Task: estimate the GGA-PBEsol result for the (010) Fe3Co surface [Cmmm] (4.0 Å film).
Answer: net moment 2.43 μB/atom

Q: What does GGA-PBEsol give for the (010) VCo2NiSi2 surface [P21/m] (5.3 Å film)?
A: The work function is 4.88 eV.

Q: What does GGA-PBE give for the (11-20) surface of Ga2NP [P3m1] (7.1 Å film)?
A: The surface energy is 0.30 J/m2.

Q: What does MACE-MPA-0+D3(BJ) (machine-learned potential) give for the (11-20) GaAl4Sb5 surface [R3m] (6.5 Å film)?
A: The surface energy is 0.69 J/m2.

Q: What does GGA-PBE give for a (100) film of SnGeSiN4 (about 14 Å thick (on the ordered crystal's own axes))?
A: The ionization energy is 4.77 eV.

Q: What does r²SCAN give for Be2GaTi3 [P-3m1]?
A: The energy of formation is -0.23 eV/atom.

Q: What does GGA-PBE give for Sb substituting for W in a sheet of TaWSe4 (25% Sb)?
A: The work function is 5.29 eV.

Q: What does RPBE give for the (100) surface of PbSbO2Br [I4mm] (7.9 Å film)?
A: The surface energy is 0.24 J/m2.